Simulation summary

Calculations on P42/mnm ZnF2(110) on Pa-3 MgSe2(110), fit 4 with r²SCAN+rVV10 with HSE06 band edges yield a VBM of the film relative to the substrate of -3.43 eV and a CBM of the film relative to the substrate of 0.0567 eV. Calculations on Bi2Te2Se(0001) with a rhombohedral Al2O3(0001) overlayer with r²SCAN+rVV10 yield a work per unit area to separate the interface into two free surfaces of 0.351 J/m^2, a minimum interfacial distance of 2.99 Å and an interface dipole of 0.554 eV. Calculations on the (010) surface of Lu2Mo4Ga3C3 (Cmcm) with r2SCAN yield a surface energy of 1.96 J/m^2. With r2SCAN, we obtain for a Sr/BeTe(110) Schottky junction an interfacial energy per unit area (γ_int) of -2.32 J/m^2. Calculations on NaInS2(10-14) with a MgS(100) overlayer with r²SCAN+rVV10 yield a work per unit area to separate the interface into two free surfaces of 0.317 J/m^2, a minimum interfacial distance of 2.83 Å and an interface dipole of 0.283 eV. With r²SCAN+rVV10, we obtain for cubic LaAlO3(110) with a Si(110) overlayer a work per unit area to separate the interface into two free surfaces of 2.06 J/m^2, a minimum interfacial distance of 1.75 Å and an interface dipole of 2.40 eV. With PBEsol, we obtain for Ca2IrTaO6 (No. 14) an average volume per atom of 11.7 Å^3/atom. Calculations on monolayer α-In2Se3 (tetrahedral In down) on Au(111) with r²SCAN+rVV10 yield an unrelaxed interfacial cleavage energy of 0.518 J/m^2, an interlayer distance of 2.84 Å, a work function Φ of the contact of 5.19 eV and a ΔE_vac on adding the sheet of 0.657 eV. Calculations on the Al0.1875Ga0.8125N–In0.0625Al0.875Ga0.0625N heterointerface, pseudomorphic on Al0.1875Ga0.8125N(0001) with HSE06+SOC (remark: this method failed a lab check: barrier for holes) yield a VBM of the first layer relative to the second layer of 0.413 eV. Calculations on YB2C4 (No. 63) with PBEsol yield a calculated density of 3.46 g cm⁻³, a decomposition energy (negative if stable) of 98 meV per atom and a density of states at the Fermi level of 0.21 per eV per atom. Calculations on Nb7S8 (P-6m2) with r2SCAN yield a net spin moment of 0.00 μ_B/atom. Calculations on Al(100)/SrSnO3(010) with r²SCAN+rVV10 with HSE06 band edges (remark: this method failed a lab check: a barrier's change between two metals on one substrate) yield a φ_Bn of -0.0656 eV and a φ_Bp of 3.64 eV. Calculations on Pm-3m KMgF3(100) on Fm-3m CaO(100) with r²SCAN+rVV10 yield a work per unit area to separate the interface into two free surfaces of 0.594 J/m^2, a minimum interfacial distance of 2.02 Å and an interface dipole of 0.352 eV. Calculations on BaSnO3(100) with a KTaO3(100) overlayer with r²SCAN+rVV10 yield a work per unit area to separate the interface into two free surfaces of 1.22 J/m^2, a minimum interfacial distance of 2.06 Å and an interface dipole of -2.23 eV. Calculations on Hf5ZrTi3 (No. 193) with r2SCAN yield a heat of formation of 0.03 eV atom⁻¹. Calculations on the TiN(100)/ML MoS2 contact with r²SCAN+rVV10 yield an unrelaxed interfacial cleavage energy of 0.733 J/m^2, an interlayer distance of 2.91 Å, a work function Φ of the contact of 2.90 eV and a ΔE_vac on adding the sheet of 1.45 eV.